## Ba5Sb3P in Cmc21
HSE06 results
remark: doubtful: it includes the strain energy of another functional's geometry
ΔE_mix vs. Cmce Ba₅P₄ and Cmce Ba₅Sb₄: 37.23 meV per atom